DFT-r2SCAN predicts that a Ga atom (bonded to 4 O; 2.36 Å from the defect) at interstitial H (charge -1; as a hydroxyl; nearest metals Ga at 2.4 Å, Ga at 2.6 Å, Ga at 2.8 Å, Ga at 2.9 Å and Ga at 3.1 Å) in amorphous Ga-Zn oxide (Ga:Zn = 2:1) (remark: not checked against measurements; a learned potential made the glass; metals trap two of the electrons; without the cell's charged background, about 0.2 eV higher per unit of positive charge; with the core hole its sign may differ) has an initial-state Ga 1s core-level binding energy shift relative to the Ga average in the defect-free film of 0.41 eV and a change in the atom's initial-state Ga 1s binding energy on introducing the defect of 0.26 eV.
DFT-r2SCAN predicts that a Ga atom (with a share of the trapped electrons; neighbours O at 1.87, 1.92 and 1.94 Å; nearest metal Ga at 2.46 Å; 4.96 Å from the defect) at interstitial H (charge -1; as a hydroxyl; nearest metals Zn at 2.4 Å, Zn at 2.5 Å, Ga at 2.6 Å, Ga at 2.8 Å and Zn at 3.0 Å) in amorphous Ga-Zn-O with Ga:Zn = 1:1 (remark: not checked against measurements; a learned potential made the glass; metals trap two of the electrons; includes a lasting rearrangement of the glass; without the cell's charged background, about 0.2 eV higher per unit of positive charge; with the core hole its sign may differ) has an initial-state Ga 1s core-level binding energy shift relative to the Ga average in the defect-free film of -0.04 eV and a change in the atom's initial-state Ga 1s binding energy on introducing the defect of -0.03 eV.
DFT-r2SCAN gives a Ga atom (bonded to 5 O; 2.38 Å from the defect) at interstitial H (charge +1; as a hydroxyl; nearest metals Ga at 2.4 Å, Ga at 2.5 Å, In at 2.7 Å, Ga at 2.9 Å and Ga at 3.0 Å) in amorphous In-Ga-Zn oxide (In:Ga:Zn = 2:3:1) (remark: not checked against measurements; a learned potential made the glass; without the cell's charged background, about 0.2 eV higher per unit of positive charge; with the core hole its sign may differ) an initial-state Ga 1s core-level binding energy shift relative to the Ga average in the defect-free film of 0.09 eV and a change in the atom's initial-state Ga 1s binding energy on introducing the defect of 0.29 eV.
DFT-r2SCAN gives a Ga atom (bonded to 4 O; 3.70 Å from the defect) at an O vacancy holding one H (charge +1; as H on metal; the missing O was bonded to 3 Ga; nearest metals Ga at 1.8 Å, Ga at 2.2 Å, Ga at 2.3 Å, Ga at 3.1 Å and Ga at 3.6 Å) in a-Ga₂O₃ (remark: not checked against measurements; a learned potential made the glass; without the cell's charged background, about 0.2 eV higher per unit of positive charge; with the core hole its sign may differ) an initial-state Ga 1s core-level binding energy shift relative to the Ga average in the defect-free film of 0.25 eV and a change in the atom's initial-state Ga 1s binding energy on introducing the defect of 0.12 eV.
DFT-r2SCAN gives a Ga atom (bonded to 4 O; 3.98 Å from the defect) at an O vacancy (charge +2; the missing O was bonded to 1 Ga and 2 Zn; nearest metals Zn at 1.7 Å, Ga at 2.6 Å, Zn at 3.1 Å, Zn at 3.2 Å and Ga at 3.3 Å) in amorphous Ga-Zn-O with Ga:Zn = 1:2 (remark: not checked against measurements; a learned potential made the glass; without the cell's charged background, about 0.2 eV higher per unit of positive charge; with the core hole its sign may differ) an initial-state Ga 1s core-level binding energy shift relative to the Ga average in the defect-free film of -0.43 eV and a change in the atom's initial-state Ga 1s binding energy on introducing the defect of -0.12 eV.
DFT-r2SCAN gives a Ga atom (bonded to 4 O; 3.62 Å from the defect) at interstitial H (charge -1; as a hydroxyl; nearest metals Ga at 2.5 Å, Ga at 2.6 Å, Ga at 2.8 Å, Ga at 3.0 Å and Ga at 3.2 Å) in amorphous In-Ga oxide (In:Ga = 1:5) (remark: not checked against measurements; a learned potential made the glass; metals trap two of the electrons, and in HSE06 such forms are almost never as stable as charge +1; includes a lasting rearrangement of the glass; without the cell's charged background, about 0.2 eV higher per unit of positive charge; with the core hole its sign may differ) an initial-state Ga 1s core-level binding energy shift relative to the Ga average in the defect-free film of -0.73 eV and a change in the atom's initial-state Ga 1s binding energy on introducing the defect of -0.23 eV.
DFT-r2SCAN predicts that a Ga atom (with a share of the trapped electrons; neighbours O at 1.85, 1.87 and 1.89 Å; nearest metal Ga at 2.39 Å; 3.36 Å from the defect) at interstitial H (charge -1; as a hydroxyl; nearest metals Ga at 2.3 Å, Ga at 2.5 Å, Ga at 2.6 Å, Zn at 2.7 Å and Ga at 2.9 Å) in amorphous Ga-Zn-O with Ga:Zn = 5:1 (remark: not checked against measurements; a learned potential made the glass; metals trap two of the electrons; without the cell's charged background, about 0.2 eV higher per unit of positive charge; with the core hole its sign may differ) has an initial-state Ga 1s core-level binding energy shift relative to the Ga average in the defect-free film of -0.07 eV and a change in the atom's initial-state Ga 1s binding energy on introducing the defect of -0.26 eV.
DFT-r2SCAN predicts that a Ga atom (bonded to 4 O; to 5 O without the defect; 3.56 Å from the defect) at interstitial H (charge +1; as a hydroxyl; nearest metals Ga at 2.4 Å, Zn at 2.5 Å, Ga at 3.2 Å, Ga at 3.3 Å and In at 3.4 Å) in amorphous InGaZnO4 (cooled at 270 K/ps) (remark: not checked against measurements; a learned potential made the glass; without the cell's charged background, about 0.2 eV higher per unit of positive charge; with the core hole its sign may differ) has an initial-state Ga 1s core-level binding energy shift relative to the Ga average in the defect-free film of -0.04 eV and a change in the atom's initial-state Ga 1s binding energy on introducing the defect of -0.10 eV.
DFT-r2SCAN gives a Ga atom (bonded to 5 O; 3.37 Å from the defect) at an O vacancy holding one H (charge +1; as H on metal; the missing O was bonded to 2 In and 2 Ga; nearest metals Ga at 1.6 Å, In at 2.2 Å, In at 2.3 Å, Ga at 2.6 Å and Ga at 3.6 Å) in amorphous In-Ga-O with In:Ga = 1:1 (remark: not checked against measurements; a learned potential made the glass; without the cell's charged background, about 0.2 eV higher per unit of positive charge; with the core hole its sign may differ) an initial-state Ga 1s core-level binding energy shift relative to the Ga average in the defect-free film of -0.43 eV and a change in the atom's initial-state Ga 1s binding energy on introducing the defect of -0.02 eV.
DFT-r2SCAN gives a Ga atom (bonded to 5 O; to 4 O without the defect; 3.78 Å from the defect) at an O vacancy (charge 0; the missing O was bonded to 3 In and 1 Ga; nearest metals In at 1.5 Å, In at 2.4 Å, Ga at 2.5 Å, In at 2.6 Å and In at 2.8 Å) in amorphous In-Ga oxide (In:Ga = 3:1) (remark: not checked against measurements; a learned potential made the glass; it may ionize in a larger cell; includes a lasting rearrangement of the glass; with the core hole its sign may differ) an initial-state Ga 1s core-level binding energy shift relative to the Ga average in the defect-free film of -0.28 eV and a change in the atom's initial-state Ga 1s binding energy on introducing the defect of 0.13 eV.
DFT-r2SCAN gives a Ga atom (bonded to 4 O; 2.88 Å from the defect) at an O vacancy (charge +2; the missing O was bonded to 1 Ga and 3 Zn; nearest metals Zn at 2.1 Å, Zn at 2.3 Å, Ga at 2.9 Å, Zn at 2.9 Å and Zn at 3.4 Å) in amorphous multicomponent oxide with In, Ga and Zn cations in a mole ratio of 1:1:2 (remark: not checked against measurements; a learned potential made the glass; without the cell's charged background, about 0.2 eV higher per unit of positive charge; with the core hole its sign may differ) an initial-state Ga 1s core-level binding energy shift relative to the Ga average in the defect-free film of 0.07 eV and a change in the atom's initial-state Ga 1s binding energy on introducing the defect of 0.26 eV.
DFT-r2SCAN predicts that a Ga atom (bonded to 4 O; 2.57 Å from the defect) at interstitial H (charge +1; as a hydroxyl; nearest metals Ga at 2.4 Å, Ga at 2.6 Å, In at 2.6 Å, Zn at 2.8 Å and In at 3.3 Å) in amorphous In-Ga-Zn oxide (In:Ga:Zn = 1:4:1) (remark: not checked against measurements; a learned potential made the glass; includes a lasting rearrangement of the glass; without the cell's charged background, about 0.2 eV higher per unit of positive charge; with the core hole its sign may differ) has an initial-state Ga 1s core-level binding energy shift relative to the Ga average in the defect-free film of -0.54 eV and a change in the atom's initial-state Ga 1s binding energy on introducing the defect of -0.01 eV.